First-principles data

When Hf3O3N2 (Cmcm, orthorhombic) (T = 600 K) is calculated with r2SCAN, the κ_ph is 7.3 W m-1 K-1, the κ_L (isotopically pure) is 7.3 W m-1 K-1, the lattice thermal conductivity of a polycrystal with 100 nm grains is 4.7 W m-1 K-1, the lattice thermal diffusivity α_L is 2.7 mm²/s, the C_V per unit volume is 2.73 MJ/(m³ K) and the heat-capacity-weighted anharmonic linewidth-to-frequency ratio in percent is 3.3.
We ran r2SCAN on Ca2SeS (R-3m, rhombohedral) (T = 300 K) and found that its median mean free path Λ of thermal energy carriers is 27 nm, its median group velocity of heat-carrying phonons is 2.6 km/s and its median heat-carrier lifetime is 10 ps.
We ran HSE06 with spin–orbit coupling on holes in BiInWO6 (P-31c) and found that its S (600 K, doping 1e+18 cm⁻³) is 496 μV/K, its S (600 K, doping 1e+19 cm⁻³) is 301 μV/K, its S (600 K, doping 1e+20 cm⁻³) is 130 μV/K and its S (600 K, doping 1e+21 cm⁻³) is 60 μV/K.
When Na2S5 (Pnma) is calculated with r2SCAN, the high-frequency dielectric constant is 3.99, the ionic permittivity is 2.32, the refractive index n is 2.00, the n_max − n_min is 0.225, the reflectivity below the band gap is 0.111 and the α_el is 19.4 Å³ per formula unit.
We ran HSE06 with spin–orbit coupling on electrons as charge carriers in zinc fluorogermanate (ZnGeF6) (R-3, rhombohedral) and found that its S (600 K, doping 1e+18 cm⁻³) is -502 μV/K, its S (600 K, doping 1e+19 cm⁻³) is -306 μV/K and its S (600 K, doping 1e+20 cm⁻³) is -130 μV/K.
When Sr10FeRu4O20 (I4/m, tetragonal) is calculated with r2SCAN+U, the mean onsite force constant of the strontium atoms is 105 N/m, the mean onsite force constant of the iron atoms is 241 N/m, the mean onsite force constant of the ruthenium atoms is 509 N/m and the mean onsite force constant of the oxygen atoms is 155 N/m.
When BaYbSi4N7 (P6_3mc, hexagonal) is calculated with r2SCAN, the E_form is -1.41 eV per atom.
We ran r2SCAN+U on inverse trirutile Cr2MoO6 and found that its E_form is -2.17 eV per atom.
We ran r2SCAN on Cu4TiS4 (I-42m, tetragonal) and found that its ε(0) is 10.1.
When YSiBO5 (P31) is calculated with r2SCAN, the ε(0) is 11.3.
When SbOSe (C2, monoclinic) is calculated with r2SCAN+rVV10 (remark: without LO-TO splitting), the highest-frequency Γ mode without LO–TO splitting is 590 cm^-1.
When Hg3Te2Cl2 (I2_13, cubic) is calculated with r2SCAN (remark: signs depend on the cell's orientation), the second-order nonlinear coefficient d14 is -2.48 pm/V.
We ran r2SCAN+rVV10 on PrYbSe3 (Cmcm, orthorhombic) (T = 600 K) and found that its wavenumber below which vibrational modes carry 50% of the heat current is 46 cm^-1 and its wavenumber below which vibrational modes carry 90% of the heat current is 124 cm^-1.
We ran HSE06 on ScIn(BO3)2 (R-3, rhombohedral) and found that its high-frequency dielectric constant is 3.36, its refractive index n is 1.83, its n_max − n_min is 0.092, its reflectivity below the band gap is 0.087 and its α_el is 10.8 Å³ per formula unit.
We ran r2SCAN on Mg2ZnN2 (C2/m, monoclinic) (T = 300 K) and found that its cubic anharmonic force as a percentage of the harmonic force at classical thermal displacements is 17, its percentage contribution of four-phonon processes to the scattering of heat-carrying phonons is 9 and its wave-like tunneling share of κ_L in percent is 4.
We ran r2SCAN+rVV10 on Cu2HgSnTe2S2 (Fmm2, orthorhombic) (T = 300 K) and found that its cubic anharmonic force as a percentage of the harmonic force at classical thermal displacements is 24, its percentage contribution of four-phonon processes to the scattering of heat-carrying phonons is 30 and its wave-like tunneling share of κ_L in percent is 8.
We ran PBEsol with spin–orbit coupling on Hf4AlSnC2 (P-6m2, hexagonal) and found that its intraband plasma frequency Ω_p is 4.0 eV, its ⟨v_F²⟩^(1/2) is 0.59 ×10⁶ m/s, its ω_log is 20 meV, its root-mean-square phonon energy ħω_2 weighted by electron–phonon coupling is 30 meV, its electron-phonon coupling constant λ times mean square phonon energy is 230 meV² and its λ-weighted median phonon energy is 18 meV.
When BaSrMgSe3 (Pnma, orthorhombic) is calculated with r2SCAN+rVV10 (remark: without LO-TO splitting), the highest-frequency Γ mode without LO–TO splitting is 326 cm^-1.
We ran HSE06 with spin–orbit coupling on hole-type charge carriers in barium tetragermanate (BaGe4O9) (P321, trigonal) and found that its S (600 K, doping 1e+18 cm⁻³) is 800 μV/K, its S (600 K, doping 1e+19 cm⁻³) is 601 μV/K, its S (600 K, doping 1e+20 cm⁻³) is 403 μV/K and its S (600 K, doping 1e+21 cm⁻³) is 202 μV/K.
When electrons as charge carriers in Ag2CdSiSeS3 (Cm, monoclinic) is calculated with r2SCAN with spin–orbit coupling, the S (600 K, doping 1e+18 cm⁻³) is -380 μV/K, the S (600 K, doping 1e+19 cm⁻³) is -192 μV/K and the S (600 K, doping 1e+20 cm⁻³) is -63 μV/K.
We ran HSE06 with spin–orbit coupling on La2AuP2O (C2/m, monoclinic) and found that its σ/τ (undoped, best-conducting axis, 300 K) is 0.14 ×10¹⁸ per Ω m s, its σ/τ (undoped, best-conducting axis, 600 K) is 1.8 ×10¹⁸ per Ω m s, its σ/τ (undoped, best-conducting axis, 900 K) is 5.2 ×10¹⁸ per Ω m s, its second-highest principal conductivity over scattering time at 300 K without doping is 0.087 ×10¹⁸ per Ω m s, its second-highest principal conductivity over scattering time at 600 K without doping is 1.5 ×10¹⁸ per Ω m s and its second-highest principal conductivity over scattering time at 900 K without doping is 4.8 ×10¹⁸ per Ω m s.
When NiPt2O6 (P-31m, trigonal) is calculated with r2SCAN+U, the mean onsite force constant of the nickel atoms is 140 N/m, the mean onsite force constant of the platinum atoms is 673 N/m and the mean onsite force constant of the oxygen atoms is 241 N/m.
We ran r2SCAN on O-form phosphorus(V) oxide and found that its maximum phonon frequency is 1410 cm^-1, its highest zone-center longitudinal optical phonon frequency is 1410 cm^-1, its average phonon frequency ⟨ω⟩ is 569 cm^-1, its T_D derived from the average phonon frequency is 1091 K, its widest gap in the phonon density of states is 176 cm^-1 and its energy of zero-point lattice vibrations is 105.8 meV per atom. In the lab, P2O5 (amorphous) shows a Debye temperature of 307 K (from elastic constants).
We ran r2SCAN+U on TaMo2O8 (Cm) and found that its c_v at 298 K is 0.406 J/(g K).